## RbAu4In2 (space group I4/mcm, tetragonal), Sr dopant on a Rb site (Sr_Rb), 1/4 substitution
PBE results
remark: doubtful: it includes the strain energy of another functional's geometry
substitution energy E_sub: -1.15 eV

## ordered Sn0.5Si0.5C (space group R3m, rhombohedral), In dopant on a Si site (In_Si), 1/7 substitution
r2SCAN results
calculated maximum gap around the Fermi energy: 1.526 eV
calculated E_gap (HOMO-LUMO): 0.000 eV

## TiRu2 (space group I41/amd, tetragonal)
PBEsol results
N(E) within ~0.4 eV of E_F: 1.086 states/eV per atom

## HfVTe4 (space group P2/m), sheet, 1 layer
rev-vdW-DF2 results
average nearest-neighbor distance ⟨d_NN⟩: 2.773 Å
height difference Δz between the highest and lowest atoms: 3.607 Å
unit-cell parameter a: 3.778 Å
b: 6.522 Å

## Au2CdHfSn2 (space group R3m, rhombohedral)
PET-OMAD-S (machine-learned potential) results
enthalpy of formation: -0.28 eV per atom

## hexagonal GST (space group P-3m1, trigonal), neutral Ge-on-Sb antisite defect (Ge_Sb), calculated in a cell of 36 atoms
rVV10 results
mean outward relaxation of the nearest neighbours around the defect: -0.042 Å
greatest distance moved by any host atom: 0.238 Å

## perovskite-type rubidium niobate (space group Amm2, orthorhombic), neutral Nb vacancy (V_Nb), calculated in a cell of 30 atoms
r2SCAN results
mean outward relaxation of the nearest neighbours around the defect: -0.227 Å
greatest distance moved by any host atom: 1.693 Å

## HfPtSi (space group Pnma, orthorhombic), neutral Si-on-Hf antisite defect (Si_Hf), supercell size: 24 atoms, reference: pure elements
PBE results
E_f: 4.04 eV

## Ag6SnSb (space group Pmm2, orthorhombic), neutral Sb-on-Ag antisite defect (Sb_Ag) (site 3 of 4), supercell size: 32 atoms, reference: pure elements
AM05 results
remark: doubtful: it includes the strain energy of another functional's geometry
E_f: 0.59 eV

## CdSnPAs (11-20) (space group R3m, rhombohedral), film 6.4 angstroms in thickness
PBEsol results
surface energy γ: 0.59 J m⁻²

## sodium bismuth sulfide (11-20) (space group R-3m, rhombohedral), film 8.0 angstroms in thickness
PBE+D3(BJ) results
EA: 2.92 eV

## Ti2SnGeO8 (space group Immm, orthorhombic)
PBEsol results
hole conductivity effective mass (directional harmonic mean): 1.627 mₑ
Hill-averaged shear modulus G_H: 104.5 GPa
Hill-averaged Young's modulus: 269.5 GPa
Γ-point frequency of the computational cell's topmost phonon branch: 784.5 cm-1
Voigt-Reuss-Hill Poisson ratio ν_VRH: 0.290
longitudinal sound velocity v_l (polycrystalline): 8.074 km s⁻¹